Simulation summary

Crystal  Space group  Case  Method  Result
In5Ga3Te2Se6  Cm  two-dimensional structure, 2 layers  HSE12s+SOC  calculated minimum direct band gap 1.838 eV
PtAg2Cu3  Pmmm  -  PBEsol  formation enthalpy 0.08 eV per atom
ZnTiN2  I-42d  neutral Ti vacancy, 40-atom cell  r2SCAN  mean outward relaxation of the nearest neighbours around the defect 0.304 angstrom; maximum host-atom displacement 0.310 angstrom
H3OBr  -  neutral missing bromine atom (VBr) in a sheet, 35-atom cell  HSE06  thickness between the outermost atoms 0.921 angstrom; mean outward relaxation of the nearest neighbours around the defect -0.398 angstrom; maximum host-atom displacement 0.423 angstrom
Ru5AuGa6  Immm  neutral gold-on-ruthenium antisite defect (AuRu) (site 2 of 3), 24-atom cell  SG4  D(E) averaged from about 0.4 eV below to about 0.4 eV above E_F 0.280 states/eV per atom
MAX-phase Nb2GaC  -  zinc dopant on a gallium site (ZnGa), 1 in 8  r2SCAN  D(E) averaged from about 0.4 eV below to about 0.4 eV above E_F 0.387 states/eV per atom
Ti4VO8  C2/m  neutral missing titanium atom (Va_{Ti}) (site 1 of 3), 26-atom cell, from the pure elements  PBEsol  E_form 3.49 eV
Hf4CuP  P4/mcc  -  PBEsol  formation enthalpy -0.58 eV per atom
SrSc2O4  Fd-3m  neutral Sc vacancy, 56-atom cell  r2SCANh  calculated maximum gap around the Fermi energy 4.702 eV; largest local spin magnetic moment μ_spin 0.234 μ_B
Rh3Sn4  C2/m  (100) facet, 6.3 Å film  r2SCAN  D(E) averaged from about 0.2 eV below to about 0.2 eV above E_F 0.542 states/eV per atom
BaSr2Mg  C2/m  manganese dopant on a magnesium site (MnMg), 1 in 8  HSEsol  D(E) averaged from about 0.4 eV below to about 0.4 eV above E_F 0.918 states/eV per atom; DOS spin polarization near E_F -1.00 %; net spin magnetization integrated over the cell 4.587 μ_B; largest local spin magnetic moment μ_spin 4.931 μ_B
FeSi  Pm-3m  Mn substituting for Fe, 1 in 16  PBEsol  substitution energy -0.01 eV